Calculated properties

Y3Au4In2 (Amm2) | r²SCAN | shear modulus G: 37 GPa | elastic modulus: 98 GPa
Hf2ZrBeN (Cmcm) | r²SCAN | shear modulus G: 101 GPa | elastic modulus: 247 GPa